First-principles data

* MgMn2Zn3S2Se4 [Cm]: r2SCAN average Mn-site bond length (4 nearest neighbors) 2.504 Å